Ba₂CuO₄PdSe₂Sr₂ (I4̄m2) by r2SCAN -> formation energy -1.99 eV per atom
AlIn₃P₃Sb (R3m) by PET-OMat-S (machine-learned potential) -> volume 27.2 Å³ per atom
I₆Rb₂Zr (Fm3̄m) by HSE06 -> formation energy -1.44 eV per atom
Y3PTe2 (P-3m1) by PET-OMat-S (machine-learned potential) -> lowest optical phonon at the zone centre (negative if imaginary) 81.11 cm⁻¹